First-principles data

r2SCAN+rVV10 with HSE06 band edges predicts that a cubic RhSi(100) contact to cubic BaSnO3(100) (remark: this method failed a lab check: a barrier's change between two metals on one substrate) has an electron barrier height of -0.115 eV and a hole barrier height of 2.70 eV.

HSE06+SOC predicts that the interface of CdTe with Zn0.3125Mg0.6875Te grown on CdTe(001) has a ΔE_c (Zn0.3125Mg0.6875Te relative to CdTe) of 0.737 eV, a ΔE_v (CdTe relative to Zn0.3125Mg0.6875Te) of 0.383 eV, a calculated E_g(CdTe) of 1.27 eV and a calculated E_g(Zn0.3125Mg0.6875Te) of 2.39 eV.

r2SCAN+rVV10 predicts that ZrYTe2 (P-3m1) has a ΔH_f of -1.22 eV atom⁻¹.

r2SCAN+rVV10 gives cubic K2Se(111) covered by hexagonal C(0001) (remark: this method failed a lab check: work of separation) a work of separation (WoS) of 0.231 J/m^2.